Calculations on In on Ge's site in Ge4SeS3 (P-1) (an ordered alloy, on the 2i site with 3 S neighbours at a mean 2.44 Å) with r2SCAN+rVV10 (remark: this charge state isn't settled) yield a net atomic charge of In from Bader analysis, defect charge state +1 of 1.19 e.